DFT results

K6Si2O7 (space group P21/c) was studied in evGW0, where its computed band gap equals 7.1 eV.
Ge2Te3 (space group P-31m) was studied in r²SCAN+rVV10, where its computed band gap equals 0.6 eV.